Task: estimate the hybrid DFT (HSE06) result for Ac2ScCrO6 (P21/c).
Answer: calculated band gap 4.80 eV

Q: What does DFT (r2SCAN) give for LaCeO2Se (P3m1)?
A: The energy above hull is 1 meV/atom, the cohesive energy is 6.58 eV/atom and the density is 6.35 g/cm³.

Task: estimate the DFT (r2SCAN) result for LaPdP (P63/mmc).
Answer: plasma frequency 1.73 eV, rms Fermi velocity 3.99 ×10⁵ m/s, resistivity times mean free path 72.4 ×10⁻¹⁶ Ω m², lowest plasma frequency 0.95 eV, highest plasma frequency 2.01 eV and resistivity times mean free path along best axis 56.3 ×10⁻¹⁶ Ω m²

Task: estimate the r2SCAN+rVV10 result for MnTi2Se6 (C2/m).
Answer: bulk modulus 34 GPa